Calculated properties

* Na2LiDyCl6 [R3, No. 146]: r2SCAN+rVV10 cell volume per atom 23.7 Å^3/atom
* RbMn2TaS4 [Cm]: r2SCAN+rVV10 maximal altermagnetic spin-splitting energy 0.71 eV, mean altermagnetic band splitting 0.260 eV, altermagnetic (AM) stabilisation energy ΔE = min(E_non-AM) − min(EAM) -0.1 meV per magnetic atom
* W4MoRe3 [P-4m2, No. 115]: GGA-PBE ratio of the DOS at EF to the average DOS on the fuller side 1.05, avg. density of states g(E) (fuller side) 0.88 per eV per atom
* Mn2ScTaO6 [R3, No. 146], transition: Curie: r2SCAN fit to orders TC^MFA (total-energy mapping) 135 K, paramagnetic Curie temperature θp by total-energy mapping of magnetic orders -217 K, width of the magnon spectrum from mapping the energies of magnetic orders onto a spin model 15 meV